{"compound": "CuSnO2", "space_group": "P4mm", "system": "two-dimensional structure, 3 layers", "method": "DFT-LDA", "cleavage energy [J/m²]": 0.50}